{"formula": "AlLu2ScO6", "sg": "C2/m", "xc": "revTPSS", "remark": "doubtful: it includes the strain energy of another functional's geometry", "formation energy from the elements [eV atom⁻¹]": -3.43}
{"formula": "Cd2Mg2Cs4AsP3", "sg": "Fmm2", "xc": "DFT-PBEsol", "formation energy from the elements [eV atom⁻¹]": -0.54}
{"formula": "ZnCuYLa", "sg": "F-43m", "xc": "PET-MAD-S 1.6 (machine-learned potential)", "formation energy from the elements [eV atom⁻¹]": -0.27}
{"formula": "Nb4Co3Ir5", "sg": "P2/m", "xc": "DFT (LDA)", "remark": "doubtful: it includes the strain energy of another functional's geometry", "formation energy from the elements [eV atom⁻¹]": -0.29}
{"formula": "CdNb2Cl6", "sg": "C2/m", "xc": "r2SCAN+D3(BJ)+SOC", "formation energy from the elements [eV atom⁻¹]": -1.37}
{"formula": "CrBi2CuO6", "sg": "C2/m", "xc": "DFT-r2SCAN", "formation energy from the elements [eV atom⁻¹]": -1.37}
{"formula": "Ga4NP3", "sg": "P-4m2", "xc": "DFT-PBEsol", "formation energy from the elements [eV atom⁻¹]": -0.31}
{"formula": "GaK4Br5", "sg": "I4", "xc": "LAK", "remark": "doubtful: it includes the strain energy of another functional's geometry", "formation energy from the elements [eV atom⁻¹]": -1.85}
{"formula": "MoCr2V2", "sg": "Amm2", "xc": "RPA@r2SCAN", "formation energy from the elements [eV atom⁻¹]": -0.07}
{"formula": "PtZnTiMg", "sg": "F-43m", "xc": "DFT (LDA)", "remark": "doubtful: it includes the strain energy of another functional's geometry", "formation energy from the elements [eV atom⁻¹]": -0.60}
{"formula": "MoKCs2Br3F3", "sg": "Fmm2", "xc": "DFT-HSE06", "formation energy from the elements [eV atom⁻¹]": -2.14}
{"formula": "HgZn2PbS4", "sg": "I-42m", "xc": "DFT-r2SCAN", "formation energy from the elements [eV atom⁻¹]": -0.60}
{"formula": "Sn3PdSr2", "sg": "Cm", "xc": "MACE-MPA-0 (machine-learned potential)", "formation energy from the elements [eV atom⁻¹]": -0.65}
{"formula": "TiZrCl4F2", "sg": "I4/mmm", "xc": "SOGGA", "remark": "doubtful: it includes the strain energy of another functional's geometry", "formation energy from the elements [eV atom⁻¹]": -2.18}
{"formula": "Mo3S4SeTe", "sg": "Cm", "xc": "rVV10", "formation energy from the elements [eV atom⁻¹]": -0.77}
{"formula": "NbHfK2O6", "sg": "Fm-3m", "xc": "DFT-r2SCAN", "formation energy from the elements [eV atom⁻¹]": -2.82}